DFT results

[TM] CsIBr6 (C2/m): E − E(P-1) = 50.89 meV/atom